Computed values

We ran HSE06-D3(BJ)//r2SCAN+rVV10 on the etch step (*Si)2SiCl2 → the surface without it + SiCl2(g) (SiCl2 leaving; once the site has reacted with 1 Cl2) on Si(100)-(2×1) passivated with one Cl per dimer atom (two per dimer) (cell area 1.18 nm²) (remark: r2SCAN+rVV10 missed its lab check on barriers; includes the strain of a crowded layer) and found that its energy barrier is 1.48 eV, its energy barrier of the back reaction from the adsorbed products is 0.11 eV and its overall activation energy with desorption included, taken as the largest climb from any state to a later one is 1.76 eV.

We ran PBE0-D3(BJ)/SMD//B3LYP-D4 on the aqueous cleavage of the Si-O bond of Si(OSiH3)(OH)2-OSiH3 (a cluster model of SiO2) by water (helped by F⁻) (3 further explicit waters, etchant at 1 mol/L, associative path) (remark: this method missed its lab check; the change with temperature is unreliable) and found that its log10(k_Eyring/s⁻¹) per bond at 80 °C with 1 mol/L etchant is 0.0.